WIrTiAl (F-43m), on the lattice of NbIrTiAl
functional: r2SCAN meta-GGA
frequency of the lowest Γ-point optical mode (negative values denote imaginary frequencies): 103.6 1/cm

CaMg2S3 (P-3m1)
functional: PET-MAD-S 1.6 (machine-learned potential)
frequency of the lowest Γ-point optical mode (negative values denote imaginary frequencies): 132.5 1/cm
average κ$_{L}$ at 300 K: 8.679 W/(m K)
κ$_{ph}$(300 K) perpendicular to the c axis: 8.727 W/(m K)
phonon thermal conductivity along the c-axis at 300 K: 8.584 W/(m K)
κ$_{l}$,avg (300 K, no isotope scattering): 8.996 W/(m K)

cadmium mercury zinc sulfide Cd$_{2}$HgZn$_{3}$S$_{6}$ (P3m1), +1% (10$\bar{1}$0) biaxial strain
functional: r2SCAN meta-GGA
frequency of the lowest Γ-point optical mode (negative values denote imaginary frequencies): 23.42 1/cm

Mn2CoGe (F-43m), -3% biaxial strain in the (001) plane
functional: HISS
remark: doubtful: the run may have ended in a false, metastable or unconverged electronic or spin state
frequency of the lowest Γ-point optical mode (negative values denote imaginary frequencies): 102.1 1/cm

palmierite-type Ba3Nb2O8 (R-3m)
functional: GGA-PBEsol
frequency of the lowest Γ-point optical mode (negative values denote imaginary frequencies): -60.20 1/cm
average high-frequency dielectric constant: 3.888
long-wavelength refractive index n$_{∞}$ averaged over polarisation directions: 1.972
Δn (n$_{e}$ − n$_{o}$): 0.035

ZrRhNiCu intermetallic (Pmmm), ε = +4.5% along [001], all other strain components zero
functional: HSE06 hybrid DFT
frequency of the lowest Γ-point optical mode (negative values denote imaginary frequencies): 128.2 1/cm

TiHf$_{4}$ intermetallic (R$\bar{3}$m)
functional: MACE-MPA-0 (machine-learned potential)
frequency of the lowest Γ-point optical mode (negative values denote imaginary frequencies): -71.13 1/cm

O$_{6}$P$_{2}$Ra (P$\bar{3}$1m)
functional: r2SCAN+D3(BJ)
frequency of the lowest Γ-point optical mode (negative values denote imaginary frequencies): 90.79 1/cm
average high-frequency dielectric constant: 3.120
long-wavelength refractive index n$_{∞}$ averaged over polarisation directions: 1.766
Δn (n$_{e}$ − n$_{o}$): 0.010

V2HfWS8 (Pmm2), on the lattice of V2TiWS8
functional: r2SCAN+D3(BJ)
frequency of the lowest Γ-point optical mode (negative values denote imaginary frequencies): 26.70 1/cm

Cd$_{3}$MgSSe$_{3}$ (R3m)
functional: PET-OMat-S (machine-learned potential)
frequency of the lowest Γ-point optical mode (negative values denote imaginary frequencies): 29.97 1/cm

β-GaN, +2.25% uniaxial deformation along [111]
functional: r2SCAN meta-GGA
frequency of the lowest Γ-point optical mode (negative values denote imaginary frequencies): 522.7 1/cm
average κ$_{L}$ at 300 K: 195.7 W/(m K)
κ$_{ph}$(300 K) perpendicular to the c axis: 199.1 W/(m K)
phonon thermal conductivity along the c-axis at 300 K: 188.8 W/(m K)
κ$_{l}$,avg (300 K, no isotope scattering): 274.0 W/(m K)
measured: GaN (P63mc): thermal conductivity = 2 W/(cm K), or 200 W/(m K) (single crystal, 1e+18 carriers per cm³, in the basal plane, 298 K, n-type, laser flash), thermal conductivity = 2 W/(cm K) (single crystal, 1e+18 carriers per cm³, along c, 298 K, n-type, laser flash); unstrained GaN (wurtzite, P63mc): thermal conductivity = 2.3 W/(cm K)

L12 MnNi$_{3}$ (Pm$\bar{3}$m), ε = +2% along [110], all other strain components zero
functional: PET-OMat-S (machine-learned potential)
frequency of the lowest Γ-point optical mode (negative values denote imaginary frequencies): 198.5 1/cm